Calculations on ordered W<sub>0.2</sub>Mo<sub>0.8</sub> (I4/m, no. 87) with r²SCAN yield an ε″ (interband, 3 eV) of 25 and an ε″ (interband, 5 eV) of 25.
Calculations on AuInS2 (P21) with r²SCAN+rVV10 yield a principal EFG component V<sub>zz</sub> at the In site of 8.38 ×10²¹ V/m², an indium electric field gradient (EFG) asymmetry parameter of 0.50, an absolute value of the nuclear quadrupole coupling constant of indium of 156 MHz and a highest In NQR frequency of 25.5 MHz.
Calculations on ScTiAl2 (P4/mmm) with r²SCAN yield an ε″ (interband, 3 eV) of 13 and an ε″ (interband, 5 eV) of 11.
With r²SCAN+rVV10, we obtain for BaPd<sub>2</sub>As (I4<sub>1</sub>/amd, no. 141) an ε″ (interband, 3 eV) of 7.5 and an ε″ (interband, 5 eV) of 5.7.
Calculations on Ca<sub>4</sub>Hg<sub>3</sub>Sb (I4/mmm, no. 139) with r²SCAN yield a mean atoms-in-molecules (AIM) charge on Ca of 1.37 e, a mean atoms-in-molecules (AIM) charge on Hg of -1.26 e and a mean atoms-in-molecules (AIM) charge on Sb of -1.69 e.
With r²SCAN+rVV10, we obtain for Cs<sub>2</sub>TaSI<sub>5</sub> (I4mm, no. 107) a m<sub>e</sub>* of 1.00 m₀.
Calculations on LiGe (I41/a) with r²SCAN yield a DOS(E<sub>F</sub>) of 0.056 per eV per atom.
Calculations on VFeRuGa (F-43m, no. 216) with r²SCAN yield a mean V Bader volume of 9.3 Å^3, a mean Fe Bader volume of 12.2 Å^3, a mean Ru Bader volume of 17.0 Å^3 and a mean Ga Bader volume of 11.6 Å^3.